{"formula": "InGa7Se11", "sg": "P1", "xc": "r²SCAN+rVV10", "net magnetic moment [μB per atom]": 0.00}
{"formula": "SiI2", "sg": "R-3m", "xc": "r²SCAN+D4", "net magnetic moment [μB per atom]": 0.00}
{"formula": "Sr5P3H", "sg": "P63/mcm", "xc": "r²SCAN+rVV10", "net magnetic moment [μB per atom]": 0.00}
{"formula": "HfZr7O12S4", "sg": "P2221", "xc": "r²SCAN", "net magnetic moment [μB per atom]": 0.00}
{"formula": "WO3", "sg": "P2", "xc": "r²SCAN", "net magnetic moment [μB per atom]": 0.00}
{"formula": "chalcopyrite GaAlAs2", "xc": "r²SCAN+rVV10", "net magnetic moment [μB per atom]": 0.00}
{"formula": "Zn2AlSbS2", "sg": "Cmc21", "xc": "r²SCAN", "net magnetic moment [μB per atom]": 0.00}
{"formula": "RaSr2PbTe4", "sg": "Pmmm", "xc": "r²SCAN", "net magnetic moment [μB per atom]": 0.00}